Computed values

Calculations on FeTa6Sb2 in P-62m, #189 with GGA-PBEsol yield a near-Fermi-level density of states (DOS, window half-width ≈ 0.2 eV) of 0.599 states/eV per atom, a shear modulus (VRH average) of 72.95 GPa, a Young's modulus (Voigt–Reuss–Hill average) of 194.8 GPa, a C11 of 307.6 GPa, a C12 of 164.7 GPa and a C13 of 142.3 GPa.
With GGA-PBEsol, we obtain for Al2Cr3B2 in Cmmm, #65 (remark: not the ground state) a near-Fermi-level density of states (DOS, window half-width ≈ 0.2 eV) of 0.666 states/eV per atom, a spin polarization near EF of -13.12 % and a largest on-site spin moment of 2.069 μ_B.
With WC, we obtain for a two-dimensional (2D) nanosheet of ReMoS4 a near-Fermi-level density of states (DOS, window half-width ≈ 0.2 eV) of 0.589 states/eV per atom.
With r2SCAN+SOC, we obtain for CV2 in P-3m1, #164 a near-Fermi-level density of states (DOS, window half-width ≈ 0.2 eV) of 0.417 states/eV per atom.
With HSE, we obtain for Ag2AuMg3 in P4/mmm, #123 a near-Fermi-level density of states (DOS, window half-width ≈ 0.2 eV) of 0.224 states/eV per atom.
With GGA-PBEsol, we obtain for Pd4NiCuSn2 in Pmmm (+1.5% shear strain between [010] and [001]) a near-Fermi-level density of states (DOS, window half-width ≈ 0.2 eV) of 0.390 states/eV per atom, an energy relative to the unstrained structure of 0.810 meV/atom and a shear stress of 1.161 GPa.
With GGA-PBEsol, we obtain for Pd2Nb in Immm, #71 (ε_biax = +2.4% in the (001) plane, all other strains zero) a near-Fermi-level density of states (DOS, window half-width ≈ 0.2 eV) of 0.652 states/eV per atom, a mean carrier speed at the Fermi energy of 5.193 10⁵ m/s, an energy relative to the unstrained structure of 26.26 meV/atom and an average in-plane normal stress (+ tensile, − compressive) of 10.75 GPa.
Calculations on AlPtCoTi in F-43m, #216 (-2.4% axial strain in the [001] direction) with GGA-PBEsol yield a near-Fermi-level density of states (DOS, window half-width ≈ 0.2 eV) of 0.815 states/eV per atom, a mean carrier speed at the Fermi energy of 2.289 10⁵ m/s, a spin polarization near EF of -8.49 %, a largest on-site spin moment of 1.146 μ_B, a magnetocrystalline anisotropy per atom (positive favours an easy axis over an easy plane) of 0.049 meV/atom and an E_MCA/V (easy axis positive) of 0.577 MJ/m³.
With GGA-PBEsol, we obtain for Cu3Ga2Sb in P4/mmm a near-Fermi-level density of states (DOS, window half-width ≈ 0.2 eV) of 0.409 states/eV per atom.
Calculations on HfN in P63/mmc, #194 (uniaxial [0001] strain of -2.25%, laterally clamped) with r2SCAN+rVV10 yield a near-Fermi-level density of states (DOS, window half-width ≈ 0.2 eV) of 0.228 states/eV per atom, an energy relative to the unstrained structure of 11.17 meV/atom and a uniaxial stress (tension positive) of -14.27 GPa.
Calculations on PdPt2Ta in Pmmn, #59 ((001) biaxial strain, ε = +1.6%) with HSE yield a near-Fermi-level density of states (DOS, window half-width ≈ 0.2 eV) of 0.311 states/eV per atom.
With SG4, we obtain for Au6InAl in P4/mmm (on the lattice of Pt6InAl) a near-Fermi-level density of states (DOS, window half-width ≈ 0.2 eV) of 0.292 states/eV per atom.